Q: What does DFT-HSE06 give for tetragonal AgGa₂AsSe₂ [I-4m2] (remark: doubtful: it includes the strain energy of another functional's geometry)?
A: The heat of formation is -0.5 eV per atom.

Q: What does PET-OMat-S (machine-learned potential) give for CoRhPt4Al6 [I4/mmm]?
A: The mean atomic volume is 14 Å³ per atom.